First-principles data

NdNiP in P6₃/mmc
functional: DFT (r2SCAN)
rms electron speed at EF: 0.32 ×10⁶ m/s
logarithmic average phonon frequency ω_log: 17 meV
root-mean-square phonon energy ħω_2 weighted by electron–phonon coupling: 21 meV
Eliashberg function moment 2∫ω α²F(ω) dω: 190 meV²
energy below which phonons contribute 50% of the EPC constant λ: 16 meV
phonon cutoff energy: 43 meV

BaNi₂Al₉ in P6/mmm
functional: DFT (r2SCAN)
rms electron speed at EF: 0.58 ×10⁶ m/s
logarithmic average phonon frequency ω_log: 19 meV
root-mean-square phonon energy ħω_2 weighted by electron–phonon coupling: 24 meV
Eliashberg function moment 2∫ω α²F(ω) dω: 250 meV²
energy below which phonons contribute 50% of the EPC constant λ: 22 meV
phonon cutoff energy: 57 meV

SrLaAg₂Ge₂ in P3̄m1
functional: DFT (r2SCAN)
rms electron speed at EF: 0.42 ×10⁶ m/s
logarithmic average phonon frequency ω_log: 10 meV
root-mean-square phonon energy ħω_2 weighted by electron–phonon coupling: 13 meV
Eliashberg function moment 2∫ω α²F(ω) dω: 63 meV²
energy below which phonons contribute 50% of the EPC constant λ: 10 meV
phonon cutoff energy: 26 meV

Hf₄C₃N in Pm3̄m
functional: DFT (r2SCAN)
rms electron speed at EF: 0.86 ×10⁶ m/s
logarithmic average phonon frequency ω_log: 36 meV
root-mean-square phonon energy ħω_2 weighted by electron–phonon coupling: 51 meV
Eliashberg function moment 2∫ω α²F(ω) dω: 880 meV²
energy below which phonons contribute 50% of the EPC constant λ: 58 meV
phonon cutoff energy: 90 meV

ThRhSi₃ in I4mm
functional: DFT (r2SCAN)
rms electron speed at EF: 0.58 ×10⁶ m/s
logarithmic average phonon frequency ω_log: 19 meV
root-mean-square phonon energy ħω_2 weighted by electron–phonon coupling: 25 meV
Eliashberg function moment 2∫ω α²F(ω) dω: 270 meV²
energy below which phonons contribute 50% of the EPC constant λ: 17 meV
phonon cutoff energy: 51 meV

PdAsS in P213
functional: DFT (r2SCAN)
rms electron speed at EF: 0.32 ×10⁶ m/s
Fermi-level density of states g(EF) summed over spin: 0.60 per eV per atom
λtr: 0.51
phonon energy at 50% of the integrated transport EPC strength λtr: 23 meV
phonon energy ħω below which 50% of the resistivity ρ(77 K) arises: 14 meV

Zr₂CuSb₃ in P4̄m2
functional: PBEsol + SOC
rms electron speed at EF: 0.40 ×10⁶ m/s
logarithmic average phonon frequency ω_log: 13 meV
root-mean-square phonon energy ħω_2 weighted by electron–phonon coupling: 15 meV
Eliashberg function moment 2∫ω α²F(ω) dω: 98 meV²
energy below which phonons contribute 50% of the EPC constant λ: 12 meV
phonon cutoff energy: 26 meV

BaIrAl₂ in Cmcm
functional: PBEsol + SOC
rms electron speed at EF: 0.43 ×10⁶ m/s
logarithmic average phonon frequency ω_log: 13 meV
root-mean-square phonon energy ħω_2 weighted by electron–phonon coupling: 19 meV
Eliashberg function moment 2∫ω α²F(ω) dω: 160 meV²
energy below which phonons contribute 50% of the EPC constant λ: 12 meV
phonon cutoff energy: 46 meV

Mg₆In₂N in Fm3̄m
functional: DFT (r2SCAN)
rms electron speed at EF: 0.75 ×10⁶ m/s
logarithmic average phonon frequency ω_log: 16 meV
root-mean-square phonon energy ħω_2 weighted by electron–phonon coupling: 24 meV
Eliashberg function moment 2∫ω α²F(ω) dω: 230 meV²
energy below which phonons contribute 50% of the EPC constant λ: 18 meV
phonon cutoff energy: 56 meV

TaW in Pm-3m
functional: DFT (r2SCAN)
rms electron speed at EF: 0.72 ×10⁶ m/s
logarithmic average phonon frequency ω_log: 13 meV
root-mean-square phonon energy ħω_2 weighted by electron–phonon coupling: 17 meV
Eliashberg function moment 2∫ω α²F(ω) dω: 130 meV²
energy below which phonons contribute 50% of the EPC constant λ: 17 meV
phonon cutoff energy: 25 meV

Ca₃Ni₄Ga₄ in I4̄3m
functional: DFT (r2SCAN)
rms electron speed at EF: 0.38 ×10⁶ m/s
Fermi-level density of states g(EF) summed over spin: 0.40 per eV per atom
EPC constant λ: 0.26
λtr: 0.27
phonon energy at 50% of the integrated transport EPC strength λtr: 16 meV
phonon energy ħω below which 50% of the resistivity ρ(77 K) arises: 14 meV

HfAu₃ in Pmmn
functional: DFT (r2SCAN)
rms electron speed at EF: 0.63 ×10⁶ m/s
logarithmic average phonon frequency ω_log: 9.1 meV
root-mean-square phonon energy ħω_2 weighted by electron–phonon coupling: 11 meV
Eliashberg function moment 2∫ω α²F(ω) dω: 44 meV²
energy below which phonons contribute 50% of the EPC constant λ: 9.1 meV
phonon cutoff energy: 20 meV

Ca4PtZn3 in Pmm2
functional: DFT (r2SCAN)
rms electron speed at EF: 0.47 ×10⁶ m/s
logarithmic average phonon frequency ω_log: 11 meV
root-mean-square phonon energy ħω_2 weighted by electron–phonon coupling: 14 meV
Eliashberg function moment 2∫ω α²F(ω) dω: 75 meV²
energy below which phonons contribute 50% of the EPC constant λ: 12 meV
phonon cutoff energy: 26 meV

Sc₆S₅ in C2/m
functional: DFT (r2SCAN)
rms electron speed at EF: 0.30 ×10⁶ m/s
logarithmic average phonon frequency ω_log: 22 meV
root-mean-square phonon energy ħω_2 weighted by electron–phonon coupling: 26 meV
Eliashberg function moment 2∫ω α²F(ω) dω: 230 meV²
energy below which phonons contribute 50% of the EPC constant λ: 21 meV
phonon cutoff energy: 45 meV

Pd7Se2 in P21/c
functional: DFT-PBEsol
rms electron speed at EF: 0.26 ×10⁶ m/s
logarithmic average phonon frequency ω_log: 9.9 meV
root-mean-square phonon energy ħω_2 weighted by electron–phonon coupling: 13 meV
Eliashberg function moment 2∫ω α²F(ω) dω: 70 meV²
energy below which phonons contribute 50% of the EPC constant λ: 10 meV
phonon cutoff energy: 29 meV

SrRhGa₄ in Pmma
functional: DFT (r2SCAN)
rms electron speed at EF: 0.68 ×10⁶ m/s
logarithmic average phonon frequency ω_log: 11 meV
root-mean-square phonon energy ħω_2 weighted by electron–phonon coupling: 14 meV
Eliashberg function moment 2∫ω α²F(ω) dω: 88 meV²
energy below which phonons contribute 50% of the EPC constant λ: 12 meV
phonon cutoff energy: 41 meV

Y₂RuIrIn in Imm2
functional: PBEsol + SOC
rms electron speed at EF: 0.35 ×10⁶ m/s
logarithmic average phonon frequency ω_log: 13 meV
root-mean-square phonon energy ħω_2 weighted by electron–phonon coupling: 15 meV
Eliashberg function moment 2∫ω α²F(ω) dω: 99 meV²
energy below which phonons contribute 50% of the EPC constant λ: 14 meV
phonon cutoff energy: 27 meV

face-centered cubic Au
functional: DFT (r2SCAN)
rms electron speed at EF: 1.44 ×10⁶ m/s
logarithmic average phonon frequency ω_log: 8.6 meV
root-mean-square phonon energy ħω_2 weighted by electron–phonon coupling: 10 meV
Eliashberg function moment 2∫ω α²F(ω) dω: 21 meV²
energy below which phonons contribute 50% of the EPC constant λ: 8.8 meV
phonon cutoff energy: 18 meV

La₂NiSb₄ in P4̄m2
functional: PBEsol + SOC
rms electron speed at EF: 0.46 ×10⁶ m/s
logarithmic average phonon frequency ω_log: 11 meV
root-mean-square phonon energy ħω_2 weighted by electron–phonon coupling: 13 meV
Eliashberg function moment 2∫ω α²F(ω) dω: 69 meV²
energy below which phonons contribute 50% of the EPC constant λ: 12 meV
phonon cutoff energy: 30 meV

YIrSi₃ in I4mm
functional: PBEsol + SOC
rms electron speed at EF: 0.61 ×10⁶ m/s
logarithmic average phonon frequency ω_log: 20 meV
root-mean-square phonon energy ħω_2 weighted by electron–phonon coupling: 27 meV
Eliashberg function moment 2∫ω α²F(ω) dω: 270 meV²
energy below which phonons contribute 50% of the EPC constant λ: 17 meV
phonon cutoff energy: 58 meV

Y₃Mg₃Pt₂Cu in P6̄2m
functional: DFT (r2SCAN)
rms electron speed at EF: 0.41 ×10⁶ m/s
logarithmic average phonon frequency ω_log: 12 meV
root-mean-square phonon energy ħω_2 weighted by electron–phonon coupling: 15 meV
Eliashberg function moment 2∫ω α²F(ω) dω: 96 meV²
energy below which phonons contribute 50% of the EPC constant λ: 12 meV
phonon cutoff energy: 35 meV

HfCuSi₂ in P4/nmm
functional: DFT (r2SCAN)
rms electron speed at EF: 0.60 ×10⁶ m/s
logarithmic average phonon frequency ω_log: 23 meV
root-mean-square phonon energy ħω_2 weighted by electron–phonon coupling: 28 meV
Eliashberg function moment 2∫ω α²F(ω) dω: 300 meV²
energy below which phonons contribute 50% of the EPC constant λ: 23 meV
phonon cutoff energy: 47 meV

hP12-WB₂
functional: PBEsol + SOC
rms electron speed at EF: 0.64 ×10⁶ m/s
logarithmic average phonon frequency ω_log: 30 meV
root-mean-square phonon energy ħω_2 weighted by electron–phonon coupling: 47 meV
Eliashberg function moment 2∫ω α²F(ω) dω: 800 meV²
energy below which phonons contribute 50% of the EPC constant λ: 21 meV
phonon cutoff energy: 120 meV

BaPd2As2 in P4/mmm
functional: DFT (r2SCAN)
rms electron speed at EF: 0.79 ×10⁶ m/s
logarithmic average phonon frequency ω_log: 9.5 meV
root-mean-square phonon energy ħω_2 weighted by electron–phonon coupling: 13 meV
Eliashberg function moment 2∫ω α²F(ω) dω: 70 meV²
energy below which phonons contribute 50% of the EPC constant λ: 8.7 meV
phonon cutoff energy: 29 meV

CuS₂ in Pnnm
functional: DFT (r2SCAN)
rms electron speed at EF: 0.61 ×10⁶ m/s
logarithmic average phonon frequency ω_log: 18 meV
root-mean-square phonon energy ħω_2 weighted by electron–phonon coupling: 22 meV
Eliashberg function moment 2∫ω α²F(ω) dω: 210 meV²
energy below which phonons contribute 50% of the EPC constant λ: 17 meV
phonon cutoff energy: 65 meV

Zr6PtSb2 in P-62m
functional: DFT (r2SCAN)
rms electron speed at EF: 0.36 ×10⁶ m/s
logarithmic average phonon frequency ω_log: 14 meV
root-mean-square phonon energy ħω_2 weighted by electron–phonon coupling: 16 meV
Eliashberg function moment 2∫ω α²F(ω) dω: 110 meV²
energy below which phonons contribute 50% of the EPC constant λ: 15 meV
phonon cutoff energy: 28 meV

rock-salt YSb in Fm-3m
functional: PBEsol + SOC
rms electron speed at EF: 0.72 ×10⁶ m/s
Fermi-level density of states g(EF) summed over spin: 0.15 per eV per atom
EPC constant λ: 0.11
λtr: 0.12
phonon energy at 50% of the integrated transport EPC strength λtr: 20 meV
phonon energy ħω below which 50% of the resistivity ρ(77 K) arises: 19 meV

InBi in P4/nmm
functional: DFT (r2SCAN)
rms electron speed at EF: 0.69 ×10⁶ m/s
logarithmic average phonon frequency ω_log: 5.1 meV
root-mean-square phonon energy ħω_2 weighted by electron–phonon coupling: 7.8 meV
Eliashberg function moment 2∫ω α²F(ω) dω: 31 meV²
energy below which phonons contribute 50% of the EPC constant λ: 4.8 meV
phonon cutoff energy: 17 meV

Hf2GaSb3 in P-4m2
functional: PBEsol + SOC
rms electron speed at EF: 0.55 ×10⁶ m/s
logarithmic average phonon frequency ω_log: 14 meV
root-mean-square phonon energy ħω_2 weighted by electron–phonon coupling: 15 meV
Eliashberg function moment 2∫ω α²F(ω) dω: 95 meV²
energy below which phonons contribute 50% of the EPC constant λ: 14 meV
phonon cutoff energy: 27 meV

Nb₂InC MAX phase in P6₃/mmc
functional: DFT (r2SCAN)
rms electron speed at EF: 0.50 ×10⁶ m/s
logarithmic average phonon frequency ω_log: 24 meV
root-mean-square phonon energy ħω_2 weighted by electron–phonon coupling: 33 meV
Eliashberg function moment 2∫ω α²F(ω) dω: 430 meV²
energy below which phonons contribute 50% of the EPC constant λ: 22 meV
phonon cutoff energy: 77 meV

YCuAl in P-62m
functional: DFT (r2SCAN)
rms electron speed at EF: 0.42 ×10⁶ m/s
logarithmic average phonon frequency ω_log: 16 meV
root-mean-square phonon energy ħω_2 weighted by electron–phonon coupling: 20 meV
Eliashberg function moment 2∫ω α²F(ω) dω: 170 meV²
energy below which phonons contribute 50% of the EPC constant λ: 16 meV
phonon cutoff energy: 38 meV

Ca₂Ni₁₂As₇ in P6̄
functional: DFT-PBEsol
rms electron speed at EF: 0.21 ×10⁶ m/s
logarithmic average phonon frequency ω_log: 14 meV
root-mean-square phonon energy ħω_2 weighted by electron–phonon coupling: 18 meV
Eliashberg function moment 2∫ω α²F(ω) dω: 140 meV²
energy below which phonons contribute 50% of the EPC constant λ: 14 meV
phonon cutoff energy: 38 meV